## Cd3Al2GaAs3Se3 in Cm
DFT-PBEsol results
remark: doubtful
ε_s: 12.7